First-principles data

Q: What does r²SCAN give for a thin (110)-oriented layer of MgO (~10 Å thick, outermost Mg replaced by Zn)?
A: The ionisation energy is 5.9 eV.

Task: estimate the HSE result for the Al3As3GaIn2P3 (0 1 0) surface (space group Cm) (thickness t = 12.1 Å).
Answer: ionisation energy 5.7 eV